Zr3MoSi2 [Cmmm] / HSE06 / lowest Γ-point phonon frequency excluding acoustic modes (imaginary reported as negative): 128.7 1/cm
aluminum antimonide (AlSb) [P42/mnm] / sX-LDA / lowest Γ-point phonon frequency excluding acoustic modes (imaginary reported as negative): 15.61 1/cm
Ti3TaC2As2 [P3m1] / PBEsol / lowest Γ-point phonon frequency excluding acoustic modes (imaginary reported as negative): 110.6 1/cm / ab-plane electron-phonon resistivity at room temperature: 58.82 micro-ohm cm / phonon-limited electrical resistivity ρc at room temperature: 45.35 micro-ohm cm / electron-phonon coupling constant λ: 0.599 / electronic mean free path ℓ at room temperature: 3.402 nm
palladium copper antimonide (PdCu4Sb) [F-43m], +1.12% shear strain between [001] and [110] / PBEsol / lowest Γ-point phonon frequency excluding acoustic modes (imaginary reported as negative): 35.45 1/cm
anti-ReO3 Cu3N, +0.75% biaxial strain in the (001) plane / r2SCAN / lowest Γ-point phonon frequency excluding acoustic modes (imaginary reported as negative): 91.48 1/cm
intermetallic NbPt2 [Fd-3m], on the lattice of NbCo2 / HSE12 / lowest Γ-point phonon frequency excluding acoustic modes (imaginary reported as negative): -102.0 1/cm
barium lead oxide (BaPb2O3) [Immm] / Hartree-Fock+SOC / lowest Γ-point phonon frequency excluding acoustic modes (imaginary reported as negative): -338.4 1/cm
OsAsSe [P21/c] / HSE06 / lowest Γ-point phonon frequency excluding acoustic modes (imaginary reported as negative): 120.7 1/cm
strontium lanthanum tin oxide (SrLa2SnO6) [R3] / r2SCAN / lowest Γ-point phonon frequency excluding acoustic modes (imaginary reported as negative): 106.2 1/cm / mean clamped-ion dielectric constant: 4.010 / directionally averaged long-wavelength refractive index: 2.002 / birefringence (ne − no): -0.065
intermetallic CuIn2 [I4/mcm], on the lattice of AuIn2 / r2SCAN / lowest Γ-point phonon frequency excluding acoustic modes (imaginary reported as negative): 30.41 1/cm
NaBrF2 [P63/mmc], at 8 GPa / PBEsol / lowest Γ-point phonon frequency excluding acoustic modes (imaginary reported as negative): -76.06 1/cm
Ba2BN2Cl [R-3m] / r2SCAN / lowest Γ-point phonon frequency excluding acoustic modes (imaginary reported as negative): 40.23 1/cm / average lattice thermal conductivity at room temperature: 3.148 W/(m K) / κL perpendicular to c at room temperature: 3.873 W/(m K) / c-axis component of the lattice thermal conductivity tensor at room temperature: 1.697 W/(m K) / directionally averaged lattice thermal conductivity at room temperature without isotope scattering: 3.171 W/(m K)
AgGaCl3Br [P1] / PBEsol / lowest Γ-point phonon frequency excluding acoustic modes (imaginary reported as negative): 25.87 1/cm / mean clamped-ion dielectric constant: 3.138 / directionally averaged long-wavelength refractive index: 1.772
intermetallic Zr3Ga5 [Pmmm], on the lattice of Ti3Ga5 / PBEsol / lowest Γ-point phonon frequency excluding acoustic modes (imaginary reported as negative): 110.8 1/cm
Pt2Se3Te [P3m1], +1% uniaxial strain along [1-100] / r²SCAN+D3(BJ) / lowest Γ-point phonon frequency excluding acoustic modes (imaginary reported as negative): 34.40 1/cm
intermetallic Ir3In2Al [P4/mmm], +3.6% biaxial strain in the (001) plane, other dimensions held / PBEsol / lowest Γ-point phonon frequency excluding acoustic modes (imaginary reported as negative): 47.51 1/cm